Calculated properties

beta-Ge3N4 (0001) surface, 7.7 Å slab by PBE0@PBE -> calculated Eg (direct) 2.869 eV
InAlN2 (No. 156), neutral nitrogen vacancy defect (next to 4 In), cell size N_atoms = 32 by GGA-PBEsol -> average nearest-neighbor outward relaxation at the defect site -0.082 Å, greatest distance moved by any host atom 0.142 Å